Computed values

r²SCAN gives the calcium–magnesium anti-site defect pair in orthorhombic Pd2MgCa2 in Immm (charge: 0) a swap energy ΔE_swap for two nearby atoms of 0.94 eV.
r²SCAN predicts that the ruthenium–tungsten anti-site defect pair in hexagonal Ru7W in P-6m2 (charge: 0) has a swap energy ΔE_swap for two nearby atoms of 0.14 eV.